DFT results

CSc₂(10-10) surface [No. 164], 14.2 Å slab
functional: HSE06
calculated band gap: 0.00 eV

Al₃Cu₂NiZr₃(10-10) surface [No. 189], 5.6 Å slab
functional: PBEsol
calculated band gap: 0.00 eV

TaSn2S4Se2 [Cm], sheet, 2 layers
functional: vdW-DF-cx
calculated band gap: 0.00 eV

Ni₃Pt₂Sn₄(11-20) surface [No. 156], 8.3 Å slab
functional: vdW-DF3-opt2
calculated band gap: 0.00 eV

Pb₂S₃Sn, (100)-oriented slab, thickness ≈ 8 Å, indexed as {110} in the underlying cubic cell, Hg substituted for the outermost Pb
functional: HSE06
calculated band gap: 0.88 eV

NaGaO2 [Pna21], (010) surface, 10.8 Å film
functional: HSE03
calculated band gap: 3.76 eV

ZrAuIn [P63/mmc], (11-20) surface, 4.8 Å film
functional: HSE06
calculated band gap: 0.00 eV

NbSc₂Zn(110) surface [No. 123], 4.3 Å slab
functional: HSE03
calculated band gap: 0.00 eV

RuTa₂(110) surface [No. 123], 6.7 Å slab
functional: r2SCAN+D3(BJ)
calculated band gap: 0.00 eV

Ge₄S₂SeTe [No. 6]
functional: rVV10
calculated band gap: 0.00 eV

Al₂Ga₃InMn₆ [No. 8]
functional: r2SCAN
calculated band gap: 0.00 eV

Au₅Ba₂Ga [No. 107]
functional: HSE06
calculated band gap: 0.00 eV

dehydroxylated pyrophyllite (Al₂O₁₁Si₄), 2D form, 1 monolayer
functional: LDA
calculated band gap: 4.41 eV

MgCd2STe2 [Cm], (010) surface, 4.4 Å film
functional: HSE06
calculated band gap: 3.26 eV

NaLi2Ba3SbBi2 [Amm2]
functional: BEEF-vdW
calculated band gap: 0.71 eV

Al₂AuSc₃(110) surface [No. 123], 12.0 Å slab
functional: HSE06
calculated band gap: 0.00 eV